Calculated properties

ferroelectric orthorhombic HfO2, complex of N substituting for O and Al substituting for Hf (N_O–Al_Hf), charge +3, spin 1/2, on the O site with 3 Hf at a mean 2.10 Å, about C1 symmetry, nucleus: Hf with 7 O at 2.06 to 2.29 Å, 3.08 Å from the atom with the most spin by HSE06 (remark: the electron may be partly the host's own) => N↑ − N↓ in the atom's Voronoi cell 0.010 electrons, l = 1 component of the spin population in the atom's PAW sphere 0.002 electrons, integrated d spin density inside the atomic PAW sphere 0.006 electrons